DFT results

## Si–N scission of a water-solvated silicon nitride cluster (Si(NHSiH₃)₂(NH₂)-NH₂) by H₃PO₄ in combination with the H₃O⁺ cation, 1 M pre-complexed etchant, +3 explicit H2O, associative route
B3LYP-D4/C-PCM results
remark: this method missed its lab check; ωB97M-V's Si-N barriers are far below those from measured etch rates
free energy difference at 25 °C between the two points that fix the ωB97M-V barrier (upper minus lower): 17.6 kJ/mol

## the aqueous cleavage of the Si-O bond of Si(OSiH3)(OH)2-OSiH3 (a cluster model of SiO2) by OH⁻, no further explicit waters, etchant at 1 mol/L, associative path
B3LYP-D4/C-PCM results
remark: this method missed its lab check; with so few waters the barrier may be far off
free energy difference at 25 °C between the two points that fix the ωB97M-V barrier (upper minus lower): 70.8 kJ/mol

## the aqueous cleavage of the Ge-O bond of Ge(OH)3-OSiH3 (a cluster model of SiGe's oxide) by acid hydrolysis with H3O⁺, 1 further explicit water, etchant at 1 mol/L, associative path
B3LYP-D4/C-PCM results
remark: this method missed its lab check; with so few waters the barrier may be far off
free energy difference at 25 °C between the two points that fix the ωB97M-V barrier (upper minus lower): 58.7 kJ/mol

## the aqueous cleavage of the Si-N bond of SiH(OH)2-NHSiH3 (a cluster model of silicon nitride) by HF2⁻ with NH4⁺, 3 further explicit waters, etchant at 1 mol/L, its parts already together, associative path
B3LYP-D4/C-PCM results
remark: this method missed its lab check; ωB97M-V's Si-N barriers are far below those from measured etch rates
free energy difference at 25 °C between the two points that fix the ωB97M-V barrier (upper minus lower): 53.3 kJ/mol